Crystal; System; Method; Remark; Smallest-magnitude principal value of the ²⁷Al hyperfine tensor [MHz]; Principal ²⁷Al hyperfine coupling of second-largest magnitude [MHz]; Principal ²⁷Al hyperfine coupling of largest magnitude [MHz]
w-aluminum nitride; pair made of a Ga dopant on an Al site and an Al vacancy, charge 0, spin 3/2, about Cs symmetry, nucleus: Al with 4 N at 1.87 to 1.89 Å, 1.88 Å from the atom with the most spin, mean of 2 alike; HSE06; the isotropic part lacks core polarization; -6.48; -7.73; -7.94
corundum (alumina); pair made of a Ca dopant on an Al site and a F dopant on an O site, charge +2, spin 1, about C1 symmetry, nucleus: Al with 6 O at 1.80 to 2.04 Å, 6.44 Å from the atom with the most spin; HSE06; the isotropic part lacks core polarization; -7.23; -7.61; -8.42